Simulation summary

Compound  Symmetry  Theory  Result
potassium thallium ruthenium oxide KTlRuO4  P-1  r²SCAN+rVV10 shifted to the HSE06 gap  refractive index (589 nm, 22° from c) 2.38; refractive index n at 19° from [010] (λ = 589 nm) 2.67; refractive index for 589 nm light polarised at an angle of 43° to the a-axis 2.75
GeO2N  Pm  r²SCAN+rVV10 shifted to the HSE06 gap  refractive index (589 nm, 16° from c) 1.61; refractive index along the b axis at 589 nm 1.64; refractive index for 589 nm light polarised at an angle of 31° to the a-axis 1.68
MnLi2PoO6  Pnn2  r²SCAN shifted to the HSE06 gap  real part of the refractive index for E ∥ a at 589 nm 2.35; refractive index along the b axis at 589 nm 2.64; n (E ∥ c, λ = 589 nm) 2.51
PdSi3P4  I-42m  r²SCAN shifted to the HSE06 gap  ordinary refractive index at 589 nm 4.61; n (E ∥ c, λ = 589 nm) 5.18
C9H5ClN2O2  P-1  r²SCAN+rVV10 shifted to the HSE06 gap  refractive index n at 10° from [010] (λ = 589 nm) 1.57; refractive index for 589 nm light polarised at an angle of 11° to the a-axis 1.98; n(589 nm) nearly ⊥ ab 2.35
C5H11F3N2  P-1  r²SCAN+rVV10 shifted to the HSE06 gap  refractive index for 589 nm light polarised at an angle of 22° to the a-axis 1.47; refractive index (589 nm, 42° from c) 1.61; refractive index (589 nm, 48° from c) 1.66
promethium samarium nitride Pm3Sm5N8  R-3m  r²SCAN shifted to the HSE06 gap  ordinary refractive index at 589 nm 2.73; n (E ∥ c, λ = 589 nm) 2.74
C9H18B10  P-1  r²SCAN+rVV10 shifted to the HSE06 gap  refractive index n at 41° from [010] (λ = 589 nm) 1.72; refractive index for 589 nm light polarised at an angle of 21° to the a-axis 1.86; refractive index (589 nm, 36° from c) 1.88
thallium chromium tin chloride TlCrSn2Cl8  P-1  r²SCAN+U+rVV10 shifted to the HSE06 gap  refractive index for 589 nm light polarised at an angle of 40° to the a-axis 2.09; refractive index (589 nm, 38° from c) 2.16; refractive index (589 nm, 52° from c) 2.22
Pm2GeI2  P-3m1  r²SCAN+rVV10 shifted to the HSE06 gap  ordinary refractive index at 589 nm 1.89; n (E ∥ c, λ = 589 nm) 3.22